{"compound": "Au4 Pt1 Y5 (101)", "space_group": "P4/mmm", "system": "3.5 Å film", "method": "HSE12s", "DOS within ~0.2 eV of EF [states/eV per atom]": 1.171}